Computed values

formula	space group	case	theory	EA [eV]
BaCaPb	P4/nmm	(101) surface, 4.4 Å film	TASK	0.82
molybdenum dioxide	Fm-3m	(111) surface, 8.5 Å film	r2SCAN meta-GGA	4.19
Ga5P2AsSb2	Imm2	(010) surface, 8.1 Å film	r2SCAN+rVV10	4.06
zirconium trisulfide	P21/m	ultrathin sheet, 1 layer	r2SCAN+D3(BJ)	4.78
CdGePAs	Cc	(010) surface, 12.4 Å film	HSE06 hybrid DFT	4.19
SrMnTeO6	P312	(11-20) surface, 10.2 Å film	HSE12	4.28
Mg3WN3	Cmcm	(001) surface, 4.4 Å film	vdW-DF-cx	2.57
barium thioaluminate	I422	(100) surface, 11.5 Å film	DFT (PBEsol)	2.69
KNa2VO4	I-42m	(100) surface, 14.3 Å film	vdW-DF-cx	2.33
CaMg5P4	P-3m1	(11-20) surface, 8.4 Å film	DFT (PBEsol)	3.16
lithium scandium tetrafluoride	I41/a	(001) surface, 10.0 Å film	HSE06 hybrid DFT	2.31
Sn2NiF6	P-3	ultrathin sheet, 2 layers	LDA+U	3.91